| Crystal | Symmetry | Functional | Magnetic moment per atom [μB per atom] |
|---|---|---|---|
| GaCuS$_2$ | Pna2$_1$, no. 33 | DFT-r2SCAN | 0.00 |